We ran revPBE0 on BAl6P6As (R3m) and found that its elastic tensor component C33 is 198.0 GPa, its elastic tensor component C44 is 46.72 GPa, its Poisson's ratio (Voigt–Reuss–Hill average) is 0.261, its Vickers hardness predicted by an empirical model is 7.807 GPa, its polycrystalline longitudinal elastic wave velocity vl is 7.849 km/s and its speed of sound (shear waves, polycrystal) is 4.463 km/s.

We ran AM05 on CsRbLi2Te2 (P4mm) (on the lattice of CsKLi2Te2) and found that its computed direct band gap is 2.464 eV.

When PdZnAgCu (P4mm) is calculated with r²SCAN+D3(BJ)-ATM+SOC, the V/N is 14.1 Å^3/atom.

We ran HLE16 on carobbiite (potassium fluoride) (+1.6% (111) biaxial strain, out-of-plane dimension fixed) and found that its computed direct band gap is 8.531 eV. Measurements on unstrained KF (Fm-3m) find a band gap of 10.8 eV.

When FrNaCuPo2 (I-4m2) is calculated with HSE06 hybrid DFT, the computed energy band gap is 0.00 eV.

We ran r2SCAN meta-GGA on NaPt2Se3 (R-3m) and found that its crystal density is 7.775 g/cm³, its mean NN distance is 2.571 angstrom, its lattice parameter a is 7.400 angstrom, its unit-cell parameter c is 17.57 angstrom and its mean Na-site bond distance (CN = 19) is 3.748 angstrom.

We ran r2SCAN meta-GGA on HfZrPb (P4/nmm) and found that its crystal density is 11.25 g/cm³, its mean NN distance is 2.985 angstrom, its lattice parameter a is 4.192 angstrom, its unit-cell parameter c is 8.010 angstrom and its mean Pb-site bond distance (CN = 9) is 3.036 angstrom.

When HfFeIrAl (F-43m) is calculated with RPA@r²SCAN, the formation energy is -0.75 eV per atom.